Computed values

LDA run on GeSb2Te4 in R3m, free-standing 2D crystal, 2-layer slab (remark: doubtful) finished: vacuum work function = 3.71 eV
PBE run on CdI2-type PdTe2, (10-10) facet, slab thickness = 14.1 Å finished: vacuum work function = 4.78 eV
r2SCAN run on WSi2, (101) film, about 9 Å thick, with Ge for the outermost Si finished: vacuum work function = 4.97 eV
PBE run on GdScSi2 (gadolinium scandium silicide) in Amm2, (010) facet, slab thickness = 12.5 Å finished: vacuum work function = 3.60 eV
r2SCAN run on RuCo5 intermetallic in P2/m, (001) facet, slab thickness = 6.2 Å finished: vacuum work function = 5.10 eV
PBEsol run on ZrTi4N5 in Immm, (001) surface, 22.8 Å film finished: vacuum work function = 3.04 eV
LDA run on CoC2N2S2 in C2/m, free-standing 2D crystal, 2-layer slab finished: vacuum work function = 4.90 eV
r2SCAN+rVV10 run on alpha-GdC2, (110) facet, slab thickness = 13.0 Å (remark: not the ground state) finished: vacuum work function = 2.56 eV
PBE run on ordered W0.5Mo0.5Si2, (100) surface slab, approximately 8 Å in thickness, {001}-oriented in the parent tetragonal frame, arsenic in place of the outermost silicon finished: vacuum work function = 4.75 eV
r2SCAN+rVV10 run on VWCN in R3m, (11-20) surface, 6.0 Å film finished: vacuum work function = 4.39 eV
RPBE run on RhCo2 intermetallic in P-3m1, (10-10) facet, slab thickness = 11.3 Å finished: vacuum work function = 4.44 eV
PBE run on S-phase MgCuAl2, (001) facet, slab thickness = 3.5 Å finished: vacuum work function = 4.07 eV
PBE run on CoPd intermetallic in R-3m, (10-10) facet, slab thickness = 5.4 Å finished: vacuum work function = 4.64 eV
LDA run on Al2MnCu in P4/mmm, (110) surface, 5.9 Å film finished: vacuum work function = 4.74 eV
PBEsol run on CoPtGeSi in P21, (100) facet, slab thickness = 4.8 Å finished: vacuum work function = 4.86 eV
PBE run on Al3As2Sb in I-4m2, (100) facet, slab thickness = 6.3 Å (remark: doubtful) finished: vacuum work function = 4.95 eV
PBE+rVV10L run on BiSbTe3, Hg atom occupying a Sb lattice site in a sheet, substituted fraction x = 1/4 finished: vacuum work function = 5.06 eV
optB88-vdW run on TiSnSe4 (titanium tin selenide) in P2/m, free-standing 2D crystal, 1L nanosheet finished: vacuum work function = 5.92 eV
r2SCAN run on HfTeS, free-standing 2D crystal finished: vacuum work function = 4.97 eV
PBEsol run on WC-type MoN in P-6m2, (11-20) surface, 8.5 Å film finished: vacuum work function = 4.39 eV [measured: MoN (phase not stated): work function = 5.33 eV (capacitor top electrode material)]
PBEsol run on ordered Hf0.5Ti0.5Si in Pmc21, (010) facet, slab thickness = 15.3 Å finished: vacuum work function = 3.98 eV
HSE06 run on GeBiSbSe4, Mg atom occupying a Sb lattice site in a sheet, substituted fraction x = 1/4 finished: vacuum work function = 5.76 eV
PBE run on SnSi4C2Ge3 in Cm, (010) facet, slab thickness = 5.5 Å finished: vacuum work function = 4.78 eV
PBEsol run on RuNbO4 (ruthenium niobium oxide) in Cmmm, (100) facet, slab thickness = 9.7 Å finished: vacuum work function = 4.77 eV
WC run on fluorite-type PtSn2 in Fm-3m, (111) facet, slab thickness = 11.2 Å finished: vacuum work function = 4.06 eV
PBEsol run on CuO (copper oxide) in P42/mmc, (101) facet, slab thickness = 5.0 Å finished: vacuum work function = 5.57 eV [measured: CuO (tenorite, C2/c): work function = 5.3 eV]
optB88-vdW run on BaAg2Ga intermetallic in R-3m, (11-20) facet, slab thickness = 6.9 Å finished: vacuum work function = 3.00 eV
RPBE run on ordered Hf0.5Ti0.5Si2 in Amm2, (010) facet, slab thickness = 7.2 Å finished: vacuum work function = 4.39 eV
rev-vdW-DF2 run on ordered In0.75Ga0.25Te in P-1, (010) facet, slab thickness = 7.0 Å finished: vacuum work function = 4.49 eV
LDA run on In5N2P2As in I-4m2, (100) facet, slab thickness = 7.9 Å finished: vacuum work function = 4.91 eV
PBEsol run on FeNiB2 (iron nickel boride) in P21/m, (010) facet, slab thickness = 9.1 Å finished: vacuum work function = 5.30 eV
PBE run on Ta, (111) surface slab, approximately 10 Å thick finished: vacuum work function = 3.83 eV